Q: What does LAK on r2SCAN geometries give for a Zn atom (bonded to 3 O; to 4 O without the defect; 2.56 Å from the defect) at an O vacancy (charge +2; the missing O was bonded to 3 In and 1 Zn; nearest metals In at 2.3 Å, In at 2.3 Å, Zn at 2.6 Å, In at 2.6 Å and In at 3.7 Å) in a-InGaZnO (In:Ga:Zn = 5:1:3) (remark: such values missed their lab check; a learned potential made the glass)?
A: The ⁶⁷Zn NQCC (C_Q) is 41.7 MHz.

Task: estimate the HSE06 on r2SCAN geometries result for a Zn atom (bonded to 4 O; 3.69 Å from the defect) at an O vacancy holding one H (charge +1; as H on metal; the missing O was bonded to 2 In, 1 Ga and 1 Zn; nearest metals Ga at 1.8 Å, Zn at 2.2 Å, In at 2.6 Å, In at 2.8 Å and Ga at 3.3 Å) in InGaZnO₄ quenched into the amorphous state at 270 K ps⁻¹ (remark: such values missed their lab check; a learned potential made the glass).
Answer: ⁶⁷Zn NQCC (C_Q) 25.4 MHz

Task: estimate the HSE06 on r2SCAN geometries result for a Zn atom (neighbours O at 1.93, 2.08, 2.12 and 2.12 Å; H at 1.78 Å; nearest metal In at 3.08 Å; 1.78 Å from the defect) at an O vacancy holding two H (charge 0; as two H on metals; the missing O was bonded to 2 In and 2 Zn; nearest metals Zn at 1.9 Å, In at 2.2 Å, Zn at 2.5 Å, In at 2.5 Å and Zn at 3.0 Å) in a-InGaZnO (In:Ga:Zn = 3:1:1) (remark: such values missed their lab check; a learned potential made the glass; the sign means little, as η is near 1).
Answer: ⁶⁷Zn NQCC (C_Q) -21.6 MHz and quadrupolar asymmetry 0.99

Q: What does HSE06 on r2SCAN geometries give for a Zn atom (bonded to 4 O; 3.58 Å from the defect) at an O vacancy holding one H (charge +1; as H on metal; the missing O was bonded to 1 In, 1 Ga and 1 Zn; nearest metals Ga at 1.8 Å, Zn at 2.0 Å, In at 2.5 Å, Zn at 3.3 Å and In at 3.8 Å) in a-InGaZnO (In:Ga:Zn = 5:1:6) (remark: such values missed their lab check; a learned potential made the glass)?
A: The ⁶⁷Zn NQCC (C_Q) is 16.4 MHz.

Q: What does LAK on r2SCAN geometries give for a Zn atom (neighbours O at 1.91, 2.02 and 2.03 Å; H at 1.67 Å; nearest metal Zn at 2.86 Å; 1.67 Å from the defect) at an O vacancy holding two H (charge 0; as two H on metals; the missing O was bonded to 1 Ga and 2 Zn; nearest metals Zn at 1.8 Å, Zn at 1.9 Å, Ga at 2.4 Å, Zn at 3.3 Å and Ga at 3.3 Å) in a-InGaZnO (In:Ga:Zn = 1:1:4) (remark: such values missed their lab check; a learned potential made the glass)?
A: The ⁶⁷Zn NQCC (C_Q) is 17.5 MHz and the quadrupolar asymmetry is 0.03.

Task: estimate the r2SCAN result for a Zn atom (bonded to 4 O; 2.49 Å from the defect) at interstitial H (charge -1; as H on metal; nearest metals In at 1.9 Å, In at 2.0 Å, Zn at 2.5 Å, Ga at 2.7 Å and Zn at 3.1 Å) in a-InGaZnO (In:Ga:Zn = 2:2:1) (remark: such values missed their lab check; a learned potential made the glass; usually not the lowest form at this charge; includes a lasting rearrangement of the glass).
Answer: ⁶⁷Zn NQCC (C_Q) -25.0 MHz and quadrupolar asymmetry 0.77

Task: estimate the r2SCAN result for a Zn atom (bonded to 4 O at 1.93 to 2.03 Å) in a-InZnO (In:Zn = 1:3) (quenched, defect-free, sample ID 3) (remark: such values missed their lab check; a learned potential made the glass).
Answer: ⁶⁷Zn NQCC (C_Q) 16.0 MHz and quadrupolar asymmetry 0.81

Task: estimate the HSE06 on r2SCAN geometries result for a Zn atom (bonded to 4 O; 2.43 Å from the defect) at interstitial H (charge -1; as H on metal; nearest metals In at 1.7 Å, Zn at 2.4 Å, Zn at 2.4 Å, Zn at 2.5 Å and In at 2.8 Å) in a-InGaZnO (In:Ga:Zn = 3:1:2) (remark: such values missed their lab check; a learned potential made the glass; usually not the lowest form at this charge).
Answer: ⁶⁷Zn NQCC (C_Q) 26.6 MHz

Task: estimate the HSE06 on r2SCAN geometries result for a Zn atom (bonded to 4 O; 3.74 Å from the defect) at an O vacancy holding one H (charge +1; as H on metal; the missing O was bonded to 1 Ga and 3 Zn; nearest metals Zn at 1.7 Å, Zn at 1.8 Å, Zn at 2.6 Å, Ga at 3.2 Å and Ga at 3.2 Å) in a-GaZnO (Ga:Zn = 1:1) (remark: such values missed their lab check; a learned potential made the glass; includes a lasting rearrangement of the glass; the sign means little, as η is near 1).
Answer: ⁶⁷Zn NQCC (C_Q) -28.5 MHz

Task: estimate the HSE06 on r2SCAN geometries result for a Zn atom (bonded to 4 O; 3.97 Å from the defect) at an O vacancy holding one H (charge +1; as H on metal; the missing O was bonded to 4 Zn; nearest metals Zn at 1.7 Å, Zn at 2.1 Å, Zn at 2.7 Å, Zn at 2.7 Å and Ga at 3.2 Å) in a-GaZnO (Ga:Zn = 1:5) (remark: such values missed their lab check; a learned potential made the glass).
Answer: ⁶⁷Zn NQCC (C_Q) -29.2 MHz

Q: What does r2SCAN with semicore states give for a Zn atom (bonded to 5 O at 1.93 to 2.27 Å) in amorphous In-Ga-Zn oxide (In:Ga:Zn = 1:1:2) (defect-free, quenched sample 3) (remark: such values missed their lab check; a learned potential made the glass)?
A: The ⁶⁷Zn NQCC (C_Q) is 15.3 MHz.

Q: What does r2SCAN give for a Zn atom (bonded to 4 O; 3.08 Å from the defect) at interstitial H (charge -1; as H on metal; nearest metals In at 1.8 Å, Zn at 2.3 Å, Zn at 2.7 Å, Zn at 2.9 Å and Zn at 3.0 Å) in amorphous In-Zn oxide (In:Zn = 1:1) (remark: such values missed their lab check; a learned potential made the glass; usually not the lowest form at this charge; includes a lasting rearrangement of the glass)?
A: The ⁶⁷Zn NQCC (C_Q) is -25.0 MHz and the quadrupolar asymmetry is 0.85.